| crystal | functional | remark | d-band centre of top-layer Cr with respect to E<sub>F</sub> [eV] | d-band centre of top-layer Rh with respect to E<sub>F</sub> [eV] |
|---|---|---|---|---|
| Cr-alloyed Rh(111), with a top-layer Cr fraction of 0.25 | GGA-PBEsol | the added element's arrangement is assumed | -0.08 | -1.85 |